crystal, space group, case, functional, net magnetic moment μ [μ_B/atom], experimental value
CdMn2Te3, P3m1, uniaxial strain ε = +1% along [0001], DFT-PBE, 0.00, -
Heusler Co2GaMn, -, -, DFT (LDA), 1.02, saturation moment per atom = 1.02 μB
Co2CuNi, Imm2, sheared by +3.6% between the [100] and [010] axes, DFT (r2SCAN), 1.06, -
AlCoNiPt, Pmmm, uniaxial strain ε = -1% along [001], DFT-PBEsol, 0.42, -